Computed values

1. Al₃In₃Se₄S₂, two-dimensional structure: SCAN (remark: doubtful: it includes the strain energy of another functional's geometry) ΔE_mix vs. isostructural 2D In₃Se₂S and 2D Al₃Se₂S -11.46 meV atom⁻¹
2. AlIn2Se2S, sheet: r2SCAN meta-GGA ΔE_mix vs. isostructural 2D In₃Se₂S and 2D Al₃Se₂S -5.202 meV atom⁻¹